An O atom (bonded to 1 In, 1 Ga and 2 Zn; 2.82 Å from the defect) at an O vacancy holding one H (charge +1; as H on metal; the missing O was bonded to 2 In, 1 Ga and 1 Zn; nearest metals Ga at 1.7 Å, In at 2.4 Å, Zn at 2.6 Å, In at 2.8 Å and Zn at 3.2 Å) in InGaZnO4 in the amorphous phase was studied in HSE06 on r2SCAN geometries (remark: such values missed their lab check; a learned potential made the glass; the sign means little, as η is near 1), where its oxygen-17 quadrupolar coupling C_Q equals 2.98 MHz.